First-principles data

Ga3AlAs2Sb2 in Pm, neutral arsenic-on-antimony antisite defect (next to 4 Ga), 32-atom cell, chemical potentials of the pure elements; HSE (remark: doubtful: it includes the strain energy of another functional's geometry); formation energy: -0.53 eV
Mo2VSe5Te in Cm, sheet, N = 2 layers; BEEF-vdW; net magnetic moment: 0.09 μB/atom
rock-salt CrN in Fm-3m, (001) surface, 18.2 Å film; r²SCAN (remark: not the ground state); work function: 3.71 eV
magnesium germanium diarsenide in I-42d, gold at the magnesium position, on 1 of 8 sublattice sites; HSE; calculated widest gap near the Fermi level: 0.985 eV; calculated gap between filled and empty levels: 0.000 eV